Computed values

In1 K1 S2 (I-42d, tetragonal) / PBE (remark: doubtful: it includes the strain energy of another functional's geometry) / formation energy: -0.94 eV/atom
Ta2Nb2AsP3 (C2) / PET-OMAD-S (machine-learned potential) / formation energy: -0.96 eV/atom
Al6 As2 P1 Sb3 (Cm, monoclinic) / PBEsol (remark: doubtful: it includes the strain energy of another functional's geometry) / formation energy: -0.25 eV/atom
Al1 In1 O3 (C2/m, monoclinic) / PBEsol+D3(BJ) (remark: doubtful: it includes the strain energy of another functional's geometry) / formation energy: -2.38 eV/atom
Ag1 Pb3 (Fm-3m, cubic) / SevenNet-l3i5 (machine-learned potential) / formation energy: 0.08 eV/atom
clausthalite (PbSe) / PBE / formation energy: -0.57 eV/atom [measured: formation enthalpy = -102.9 kJ/mol (298 K)]
Hf1 N4 Si2 (R3m, rhombohedral) / PET-MAD-S 1.6 (machine-learned potential) / formation energy: -1.12 eV/atom
HfTa2WO8 (P-1) / PBEsol / formation energy: -2.65 eV/atom
Ag1 Cr2 K3 O8 (P-3m1, trigonal) / PBE / formation energy: -1.81 eV/atom
Ge1 S1 Se1 (P2₁/m, monoclinic) / vdW-DF-cx (remark: doubtful: it includes the strain energy of another functional's geometry) / formation energy: -0.26 eV/atom
Al1 B2 Ba1 O7 Sc1 (R3, rhombohedral) / r²SCAN / formation energy: -3.11 eV/atom
O3 Pb2 Sn1 (P2₁/m, monoclinic), sheet, 1L / rev-vdW-DF2 / formation energy: -1.25 eV/atom
pyrite-type PdAs₂ / optB88-vdW (remark: doubtful: it includes the strain energy of another functional's geometry) / formation energy: -0.28 eV/atom
Ge3 N8 Si3 (C2, monoclinic) / r2SCAN+rVV10 (remark: doubtful: it includes the strain energy of another functional's geometry) / formation energy: -0.74 eV/atom
As2 In3 P1 (Cmc2₁, orthorhombic) / MACE-MPA-0+D3(BJ) (machine-learned potential) / formation energy: -0.19 eV/atom
TiIrO4 (Cmmm) / PBE (remark: doubtful: it includes the strain energy of another functional's geometry) / formation energy: -1.84 eV/atom
C4 Ge2 Si5 Sn1 (Pm, monoclinic) / PET-MAD-S 1.6 (machine-learned potential) / formation energy: 0.35 eV/atom
PtNiZn2 (Pmmm) / PBEsol / formation energy: -0.41 eV/atom
NiPO3 (C2/m) / rev-vdW-DF2 (remark: not the ground state) / formation energy: -1.41 eV/atom
Ta6CN5 (Amm2) / MACE-MPA-0 (machine-learned potential) / formation energy: -0.89 eV/atom
FeTaSe4 (Cm) / MACE-MPA-0 (machine-learned potential) (remark: doubtful: it includes the strain energy of another functional's geometry) / formation energy: -0.48 eV/atom
Hf2 S6 Zr1 (C2/m, monoclinic) / PBE+D3(BJ) / formation energy: -1.68 eV/atom
HfZr5C2N4 (Pm) / r²SCAN / formation energy: -1.74 eV/atom
Al4 La1 O12 Y3 (Im-3m, cubic) / MACE-MPA-0 (machine-learned potential) / formation energy: -3.37 eV/atom
Cl1 Y1 (R-3m, rhombohedral) / PET-OMat-S (machine-learned potential) (remark: doubtful: it includes the strain energy of another functional's geometry) / formation energy: -1.63 eV/atom
Cu2 Ir1 O6 Os1 (R-3, rhombohedral) / SevenNet-0 (machine-learned potential) / formation energy: -0.69 eV/atom
TiPtSe3Te (Cm), sheet, 1 layer / rev-vdW-DF2 (remark: doubtful: it includes the strain energy of another functional's geometry) / formation energy: -0.57 eV/atom
BeZnO2 (I-42d) / MACE-MPA-0 (machine-learned potential) / formation energy: -2.19 eV/atom
ScInSi2O7 (C2) / WC / formation energy: -2.83 eV/atom
B4 Ru1 Zn1 (Pmm2, orthorhombic) / PBEsol (remark: doubtful: it includes the strain energy of another functional's geometry) / formation energy: 0.17 eV/atom
Nb1 Si8 Ti3 (Amm2, orthorhombic) / PBEsol / formation energy: -0.63 eV/atom
NaLi3H4 (Pm-3m) / r²SCAN / formation energy: -0.36 eV/atom